Calculated properties

Calculations on a tungsten interstitial (W(i)) in alpha-tin(II) oxide (P4/nmm) with HSE yield a nearest-neighbor W-O distance (charge state +1) of 1.96 Å and a nearest-neighbor W-O distance (charge state 0) of 1.97 Å. Calculations on W on Zr's site in HfZrO4 (P-1) (an ordered alloy) with DD-RSH-CAM yield a nearest-neighbor W-O distance (charge state -1) of 2.05 Å, a magnitude of the W displacement from its lattice site for defect charge -1 of 0.10 Å, a nearest-neighbor W-O distance (charge state -2) of 2.02 Å and a magnitude of the W displacement from its lattice site for defect charge -2 of 0.22 Å. With r²SCAN, we obtain for a tungsten-for-yttrium substitution (WY) in trigonal yttrium oxide fluoride a nearest-neighbor W-O distance (charge state -2) of 2.04 Å, a magnitude of the W displacement from its lattice site for defect charge -2 of 1.06 Å, a nearest-neighbor W-O distance (charge state -3) of 1.97 Å, a magnitude of the W displacement from its lattice site for defect charge -3 of 0.58 Å, a nearest-neighbor W-O distance (charge state -4) of 2.05 Å and a magnitude of the W displacement from its lattice site for defect charge -4 of 0.61 Å. Calculations on a tungsten interstitial (W(i)) in monoclinic zirconium oxide with r²SCAN yield a nearest-neighbor W-O distance (charge state 0) of 2.10 Å. Calculations on a tungsten interstitial (W(i)) in dicopper oxide (Pn-3m) with HSE (remark: this charge state isn't settled) yield a nearest-neighbor W-O distance (charge state +1) of 1.84 Å and a nearest-neighbor W-O distance (charge state 0) of 1.81 Å. Calculations on a tungsten interstitial (W(i)) in o-hafnium dioxide (Pca21) with HSE yield a nearest-neighbor W-O distance (charge state +6) of 1.82 Å, a nearest-neighbor W-O distance (charge state +5) of 1.85 Å, a nearest-neighbor W-O distance (charge state +4) of 1.92 Å, a nearest-neighbor W-O distance (charge state +3) of 2.02 Å, a nearest-neighbor W-O distance (charge state +2) of 2.03 Å and a nearest-neighbor W-O distance (charge state +1) of 2.07 Å. Calculations on a tungsten-for-tantalum substitution (WTa) in ferroelectric lithium metatantalate (R3c) with DD-RSH-CAM (remark: this charge state isn't settled) yield a nearest-neighbor W-O distance (charge state +1) of 1.82 Å, a magnitude of the W displacement from its lattice site for defect charge +1 of 0.01 Å, a nearest-neighbor W-O distance (charge state 0) of 1.82 Å, a magnitude of the W displacement from its lattice site for defect charge 0 of 0.05 Å, a nearest-neighbor W-O distance (charge state -1) of 1.96 Å and a magnitude of the W displacement from its lattice site for defect charge -1 of 0.07 Å.